Calculated properties

* glassy InGaZnO4, O atom (bonded to 1 In, 1 Ga and 2 Zn; to 1 In, 2 Ga and 1 Zn without the defect; 3.52 Å from the defect) at an O vacancy holding two H (charge +2; as one H on metal and a hydroxyl; the missing O was bonded to 2 In and 1 Zn; nearest metals In at 2.0 Å, In at 2.3 Å, Zn at 2.7 Å, Ga at 3.4 Å and Ga at 3.6 Å): HSE06 on r2SCAN geometries (remark: such values missed their lab check; a learned potential made the glass; the structure isn't a minimum in HSE06) electric quadrupole coupling constant C_Q of the O-17 nucleus -2.74 MHz